Computed values

The band of the Si-H stretch of SiH bonded to two Cl and Ge (one mode per cell) at the reacting site after the step SiH2Cl2(g) → SiHCl2* + H* (at the two atoms of one dimer (bare Ge and bare Ge)) on clean Si(001)-(2×1) surface (lateral cell size 2.4 nm²) was studied in r²SCAN+rVV10 (remark: not checked against measurements; this method's intensities are noisy on Si and Ge, and weak ones by twofold or more; the product may have lower forms), where its infrared intensity per cell for polarization perpendicular to the surface equals 0.1 km/mol.
Within r²SCAN+rVV10, the band of the Si-O stretch of OH bonded to Si (mixed with the motion of the slab's own bonds; the 3rd highest in wavenumber of 3 such; one mode per cell) at the reacting site after the step O-H* + Si(nPr)(OMe)3 → O-Si(nPr)(OMe)2* + MeOH on α-cristobalite SiO2(101) with 4.9 single silanols per nm² (1.6 nm² cell) (remark: not checked against measurements; the product may have lower forms) is found to have an infrared intensity per cell for polarization perpendicular to the surface of 29 km/mol.
Within r²SCAN+rVV10, the band of the antisymmetric C-H stretch of CH3 bonded to Si (6 modes per cell) at the reacting site after the step N-H* + SiMe3Cl → N-SiMe3* + HCl on β-Si3N4(0001) with surface densities of 6.0 nm⁻² for NH2 and 6.0 nm⁻² for NH (lateral cell size 1.5 nm²) (remark: not checked against measurements; the product may have lower forms) is found to have an infrared intensity per cell for polarization perpendicular to the surface of 36 km/mol.